DFT results

chlorinated m-HfO2(-111) with 9.2 Cl/nm², ligand transfer Cl* + Htfac → tfac* + HCl (tfac = trifluoroacetylacetonate), which hands tfac to a top Hf atom (originally bonded to 4 O and 3 Cl), in-plane supercell area: 1.31 nm2 by rev-vdW-DF2//r2SCAN+rVV10 (remark: r2SCAN+rVV10 missed its lab check on barriers; a far lower form of the product probably exists; a higher saddle may lie on the way; a lower path may exist; includes the strain of a crowded layer) => transition-state energy relative to the adsorbed products 0.67 eV
hydroxylated α-cristobalite SiO2(101) (single silanols, 4.9 OH/nm²), reaction O-AlMe(OiPr)* + NH2 → O-AlMe(OCMe2)* + NH3 (hydrogen abstraction by a radical; following O-H* + AlMe2(OiPr) → O-AlMe(OiPr)* + CH4; the grafted Al is bonded to one O and one OH of the surface), computational cell spanning 1.63 nm^2 by HSE06-D3(BJ)//r2SCAN+rVV10 (remark: not checked against measurements; depends by tenths of an eV on whether the radical is hydrogen-bonded; depends on whether the radical takes a hydrogen bond; other bonds change too; the saddle may be that of another motion) => reverse energy barrier from the product state before desorption 1.10 eV, effective activation barrier E_eff (maximum height of any state above any preceding state, desorption included) 1.08 eV
clean InP(110) surface, etch step COF2(g) → COF (on 1 P) + F (on 1 In) (COF2 breaking its C-F bond), in-plane supercell area: 1.47 nm2 by r2SCAN+rVV10 (remark: not checked against measurements; the path starts from an adduct; the saddle covers only a later part of the step; the saddle covers only part of the step) => backward reaction barrier 0.42 eV
an O vacancy near the interface of HfO2 on Ge(001), 2.4 Å into the amorphous HfO2 from interface 1, the upper (001) face of Ge against HfO2, total charge +1, reaction: H in the O vacancy → the vacancy + H on a nearby anion by DFT-HSE06 (remark: one path at one site in one model; the vacancy has moved by the end; more than one step, with one saddle converged; not checked against measurements) => activation energy for the reverse reaction, E_a,r 2.89 eV